Task: estimate the hybrid DFT (HSE06) result for MoLaN3 (#15).
Answer: theoretical E_g 3.20 eV

Q: What does hybrid DFT (HSE06) give for InAsO4 (#88)?
A: The theoretical direct band gap is 3.45 eV.